DFT results

At the GGA-PBEsol level, a (10-10)-oriented hexagonal iron germanide surface (P6/mmm) (11.3 Å film) shows a mean distance to the closest neighbouring atom of 2.409 angstrom, an extent of the slab's atomic coordinates along the surface normal of 9.686 angstrom and a minimum nearest-neighbour distance of 2.391 angstrom. According to GGA-PBE, an In-for-Zn substitution (site 1 of 2) in CdMgS4Zn2 (R3m) (1 in 8) has a calculated largest spacing between adjacent energy levels near the Fermi level of 1.572 eV and a calculated highest occupied to lowest unoccupied eigenvalue gap of 0.000 eV. According to PBE+D3, Bi4InLiSb4Te14 (P2/m) (remark: doubtful: it includes the strain energy of another functional's geometry) has a formation energy of -0.24 eV/atom. At the MACE-MPA-0 (machine-learned potential) level, Sb3Sc2Y (Immm) shows a volume per atom of 27.0 Å3/atom. At the LDA (VWN) level, a sheet of PtS2 (P-3m1) (3 layers) shows a me* of 0.35 m₀. According to PBE+D3(BJ), a N-for-S substitution (site 2 of 3) in PtS3SeTa (P3m1) (1 in 12) has a substitution energy of 3.10 eV. At the GGA-PBEsol level, NbP2Ta (Pc) shows a formation energy of -1.07 eV/atom. At the DFT-LDA level, a freestanding sheet of niobium disulfide (P63/mmc) (1 layer) shows an electronic density of states near the Fermi level (within about 0.2 eV) of 0.859 states/eV per atom.